Computed values

Crystal	Symmetry	Case	Method	Remark	Result
MgCd5SeTe5	Pm	As substituting for Te (site 1 of 5), 1 in 10	r²SCAN+D4+SOC	-	theoretical widest gap near the Fermi level 0.903 eV; theoretical gap between filled and empty levels 0.000 eV
Mg2BeCd3Te6	P3m1, No. 156	-	HSE06	-	theoretical widest gap near the Fermi level 1.968 eV; theoretical gap between filled and empty levels 1.968 eV
ordered Hg0.6Zn0.4Te	Cm, No. 8	vanadium atom occupying a zinc lattice site, 1 of 6 replaced	HSE06	-	theoretical widest gap near the Fermi level 0.498 eV; theoretical gap between filled and empty levels 0.498 eV; net spin moment of the cell 3 μB; largest spin moment on one atom 2.717 μB
YIn6GaN8	P-42m, No. 111	-	B1WC	-	theoretical widest gap near the Fermi level 1.347 eV; theoretical gap between filled and empty levels 1.347 eV
GaAl5P6	P31m, No. 157	silicon atom occupying a phosphorus lattice site (Si_P) (site 2 of 3), 1 of 18 replaced	HSE06	-	theoretical widest gap near the Fermi level 2.079 eV; theoretical gap between filled and empty levels 0.000 eV
Ga6P4AsSb	Pm, No. 6	-	LDA	-	theoretical widest gap near the Fermi level 0.230 eV; theoretical gap between filled and empty levels 0.230 eV
H2CuSe2O6	P21/c, No. 14	silver atom occupying a copper lattice site (Ag_Cu), 1 of 4 replaced	LC-ωPBE	not the ground state; doubtful: the cells may be in different spin or electronic states, so their differences needn't come from the stated change	theoretical widest gap near the Fermi level 7.908 eV; theoretical gap between filled and empty levels 7.908 eV; net spin moment of the cell 2 μB
KP2BiSe6	P21	Ge substituting for Bi, 1 in 4	RS-DDH	-	theoretical widest gap near the Fermi level 1.702 eV; net spin moment of the cell 1 μB; largest spin moment on one atom 0.186 μB